| Compound | Space group | System | Method | Remark | Result |
|---|---|---|---|---|---|
| 4H-SiC | - | P(Si)–V(C) center, 4H polytype, charge 0, spin 1/2, on the quasi-cubic site of C and the quasi-cubic site of Si, about Cs symmetry, nucleus: C with 4 Si at 1.87 to 1.89 Å, 1.89 Å from the atom with the most spin | PBEsol on HSE06 geometries | - | ¹³C Fermi contact term a 16.8 MHz; dipolar ¹³C hyperfine coupling constant T (A∥ = a_iso + 2T) 3.61 MHz; integrated spin magnetization in the atom's Voronoi volume 0.041 electrons |
| cubic diamond (C) | - | O(C)–V(C) center, charge -2, spin 1, about Cs symmetry, nucleus: C with 4 C at 1.54 to 1.56 Å, 4.42 Å from the atom with the most spin, mean of 2 alike | DD-PBE0 on HSE06 geometries | - | ¹³C Fermi contact term a 14.5 MHz; dipolar ¹³C hyperfine coupling constant T (A∥ = a_iso + 2T) 1.87 MHz; integrated spin magnetization in the atom's Voronoi volume 0.029 electrons |
| diamond cubic Si | #227 | C(Si)–N(Si) center, charge 0, spin 1/2, about C3v symmetry, nucleus: C with 3 Si at 1.90 Å, part of the defect and with the most spin | HSE06 | sensitive to the k-mesh; rough, as it's sensitive to the k-mesh | ¹³C Fermi contact term a 69.3 MHz; dipolar ¹³C hyperfine coupling constant T (A∥ = a_iso + 2T) 49.1 MHz |
| low quartz (SiO2) | - | C(O)–Ga(Si) center, charge 0, spin 1/2, about C1 symmetry, nucleus: C with 1 O at 1.38 Å, 1 Si at 1.83 Å and 1 Ga at 1.89 Å, part of the defect and with the most spin | DD-PBE0 on HSE06 geometries | - | ¹³C Fermi contact term a 113 MHz; dipolar ¹³C hyperfine coupling constant T (A∥ = a_iso + 2T) 72.7 MHz; integrated spin magnetization in the atom's Voronoi volume 0.781 electrons |